Calculated properties

[EAM (force field)] MgTiAuAg in F4̄3m: softest optical mode frequency at q = 0 (negative if unstable) = 102.4 1/cm
[DFT-r2SCAN] Hf2VMo3Si3 in Amm2: average distance d_avg from V to the 11 nearest atoms = 2.802 Å
[DFT-PBEsol] Rh₅CuAl₄ in P4/mmm: softest optical mode frequency at q = 0 (negative if unstable) = 75.79 1/cm
[DFT-r2SCAN] Mg₆STe₃Se₂ in C2/m: θD from the mean sound velocity = 337.8 K
[DFT-HSE06] CaZrP₂, (112̄0)-oriented slab, roughly 9 angstroms thick, using the ordered phase's crystallographic axes, outermost calcium atoms replaced by cadmium: computed lowest direct bandgap = 0.362 eV
[v2-sregTM] fluorite plutonium(IV) oxide, neutral point defect Liᵢ, cell size N_atoms = 24: cell spin magnetic moment = 33 μB, maximum spin magnetic moment on a single atom = 4.316 μB
[HLE17] InGaS₃ in Cmc2₁: conduction-band effective mass = 0.30 m₀
[DFT-PBEsol] NbNi₉Si₂ in P4/mmm, point defect Sb(Si), on 1 of 8 sublattice sites: ΔE_sub = 1.68 eV
[DFT-HSE06] BeHgS₂ (1 0 0) in Pmn2₁, 3.7 Å thick film: surface energy per unit area = 0.19 J m⁻²
[SCAN+rVV10] PdGaO₂ in P6₃/mmc, point defect Si(Ga), 25% Si substitution: average DOS within approximately ±0.4 eV of the Fermi level = 0.251 states/eV per atom
[DFT-PBEsol] Ce₂Si₇ (1 1 0) in Cmmm, 5.7 Å thick film (remark: doubtful: the average over energy may be far from the value at the Fermi level itself, and can even change the other way): average DOS within approximately ±0.2 eV of the Fermi level = 1.241 states/eV per atom
[r²SCAN+rVV10] PdNi₃Se₆ in R3, neutral point defect V(Se) (site 2 of 2), cell size N_atoms = 30: average DOS within approximately ±0.4 eV of the Fermi level = 0.587 states/eV per atom
[PET-MAD-S 1.6 (machine-learned potential)] Au4Ag7 in P-6m2, Pt substituting for Au (11-fold site), 1 in 16: ΔE_sub = 0.08 eV
[DFT-HSE06] HfZr₃Co₄ in Pmmm: average DOS within approximately ±0.4 eV of the Fermi level = 0.878 states/eV per atom
[SevenNet-l3i5 (machine-learned potential)] D019 WCo₃, point defect As(W), on 1 of 6 sublattice sites: ΔE_sub = 0.71 eV
[HSE06+D3(BJ)] ZrW2O8 in P-3m1: conduction-band effective mass = 0.80 m₀
[DFT-r2SCAN] Cr₄AuGaC₂ in P6̄m2 (remark: doubtful: the cells may be in different spin or electronic states, so their differences needn't come from the stated change): average DOS within approximately ±0.4 eV of the Fermi level = 0.919 states/eV per atom
[N12] Ca3TaN3 in Cmcm, (001) surface, 10.2 Å film (remark: doubtful: it includes the strain energy of another functional's geometry): surface energy per unit area = 0.74 J m⁻²
[vdW-DF3-opt2] CsRbK₂Na₄Se₄ in I4mm: directionally averaged hole effective mass (harmonic mean) = 1.208 m₀, enthalpy of mixing ΔH_mix from the P4mm end members RbKNa₂Se₂ and CsKNa₂Se₂ = 0.983 meV per atom
[DFT-PBEsol] LaSn2Sb in P4/mmm, As substituting for Sb, 1 in 8: average DOS within approximately ±0.4 eV of the Fermi level = 0.596 states/eV per atom
[HSE12] La₁₄YAl in P4/mmm, neutral point defect V(La) (site 3 of 5), cell size N_atoms = 32: average DOS within approximately ±0.4 eV of the Fermi level = 1.137 states/eV per atom
[PBEsol+DMFT] Fe₆PtPdNi₂ in P4mm: maximum long-time d-shell magnetic moment in the paramagnetic phase = 2.552 μB, maximum instantaneous local moment of a d shell = 2.771 μB
[r²SCAN+SOC] Ca₂Pt₂Sn (1 0 0) in Immm, 4.4 Å thick film: electron work function = 3.29 eV
[optB88-vdW] Sc₃Se in I4̄ (remark: doubtful: it includes the strain energy of another functional's geometry): formation energy from the elements = -0.79 eV per atom